Compound  Space group  Theory  Remark  Energy of formation [eV/atom]  observed
orthorhombic Sn<sub>2</sub>V<sub>2</sub>CGe<sub>3</sub>  Pmm2, orthorhombic  DFT-r2SCAN  doubtful: it relaxed to a cell whose proportions differ from the given one's by over 8%  0.51  -
orthorhombic Fe<sub>3</sub>CoNi<sub>2</sub>Ge<sub>2</sub>  Fmmm, orthorhombic  DFT-PBEsol  -  -0.17  -
InGaAl2SbAs3  Cm, No. 8  DFT-r2SCAN  -  -0.42  -
tetragonal NaBVO<sub>4</sub>  I-4, tetragonal  DFT-r2SCAN  -  -2.46  -
chalcopyrite CuGaS2  I-42d  DFT-PBEsol  -  -0.62  -
orthorhombic Y<sub>2</sub>InAl  Amm2, orthorhombic  PET-OMAD-S (machine-learned potential)  -  -0.46  -
rhombohedral Ti<sub>2</sub>InN  R-3m, rhombohedral  SCAN  doubtful: it includes the strain energy of another functional's geometry  -1.22  -
tetragonal CaRhNiSn<sub>2</sub>  I-4m2, tetragonal  DFT-PBEsol  -  -0.45  -
orthorhombic CaCdSn<sub>2</sub>O<sub>6</sub>  Imm2, orthorhombic  DFT-r2SCAN  -  -2.04  -
monoclinic Sr<sub>2</sub>Ga<sub>3</sub>Al  Cm, monoclinic  PET-MAD-S 1.6 (machine-learned potential)  -  -0.51  -
monoclinic CsRb<sub>5</sub>Au<sub>2</sub>Br<sub>4</sub>  C2/m, monoclinic  DFT-PBEsol  -  -1.26  -
orthorhombic AgRhF<sub>4</sub>  Cmmm, orthorhombic  vdW-DF3-opt1  -  -1.36  -
Zn2HgTe3  I212121  DFT-HSE06  -  -0.35  -
monoclinic Ag<sub>3</sub>In<sub>2</sub>GaTe<sub>6</sub>  C2, monoclinic  DFT-PBEsol  -  -0.21  -
Fe4PdPt3  I4/mmm  DFT-r2SCAN  -  -0.30  -
ScTaAg  P4/nmm  DFT-PBEsol  -  -0.11  -
rhombohedral YPdGa<sub>2</sub>  R-3m, rhombohedral  DFT-r2SCAN  -  -0.78  -
tetragonal Ta<sub>2</sub>MoIr  P4/mmm, tetragonal  DFT-PBEsol  -  -0.37  -
chalcopyrite ZGP  -  SevenNet-l3i5+D3(BJ) (machine-learned potential)  -  -0.19  formation enthalpy -96.7 kJ/mol
Be3HgS4  P-43m  DFT-r2SCAN  -  -0.86  -
tetragonal MoRhPt<sub>2</sub>Al<sub>4</sub>  P4mm, tetragonal  DFT-PBEsol  -  -0.73  -
rhombohedral BaZrN<sub>2</sub>  R-3m, rhombohedral  r2SCAN+rVV10  doubtful: it includes the strain energy of another functional's geometry  -1.48  -
Zr6Ti4CuAg  I4/mmm  r2SCAN+rVV10  -  0.01  -
tetragonal ZrTi<sub>2</sub>Al<sub>4</sub>  I4/mmm, tetragonal  DFT-PBEsol  -  -0.44  -
rhombohedral CsMgZnBO<sub>3</sub>Br<sub>2</sub>  R3, rhombohedral  DFT-r2SCAN  -  -2.24  -
tetragonal CaAgCu  P4/nmm, tetragonal  DFT-HSE06  doubtful: it includes the strain energy of another functional's geometry  -0.10  -
NbCu3  P4/mmm  DFT-HSE06  doubtful: it includes the strain energy of another functional's geometry  0.11  -
orthorhombic Sr<sub>2</sub>Ga<sub>3</sub>Ge  Pmm2, orthorhombic  AM05  -  -0.54  -
rhombohedral InGa<sub>4</sub>P<sub>3</sub>As<sub>2</sub>  R3m, rhombohedral  SevenNet-0+D3(BJ) (machine-learned potential)  -  -0.32  -
MgZr2Pd3  P4/mmm  DFT-r2SCAN  -  -0.65  -
orthorhombic Nb<sub>2</sub>W<sub>2</sub>CN<sub>3</sub>  Pmm2, orthorhombic  PET-OMAD-S (machine-learned potential)  -  -0.64  -
monoclinic In<sub>2</sub>Ga<sub>3</sub>As<sub>4</sub>Sb  Cm, monoclinic  DFT-PBEsol  -  -0.21  -